Simulation summary

KLa2TaO6 (C2/m)
functional: r²SCAN
hole mass (along b): 3.1 m_e
hole mass (at 3° from a): 5.5 m_e
hole mass (at 3° from the normal to the ab plane): 27 m_e

RbK3Au2Bi2 (Pm)
functional: r2SCAN+rVV10
hole mass (at 14° from [101]): 1.4 m_e
hole mass (along b): 1.5 m_e
hole mass (at 17° from [10−1]): 3.1 m_e